DFT results

- orthorhombic calcium metaniobate (No. 55): r2SCAN NN Nb–O separation 1.84 angstrom, NN Ca–O separation 2.44 angstrom
- KCe2InBr8 (P2/m): r2SCAN+U NN Ce–Br separation 2.86 angstrom, NN In–Br separation 3.21 angstrom, NN K–Br separation 3.22 angstrom
- orthorhombic SrPt3O6 (No. 65): r2SCAN NN Pt–O separation 2.00 angstrom, NN Sr–O separation 2.41 angstrom
- monoclinic Eu2TmTaO6 (No. 12): r2SCAN NN Ta–O separation 2.00 angstrom, NN Tm–O separation 2.19 angstrom, NN Eu–O separation 2.47 angstrom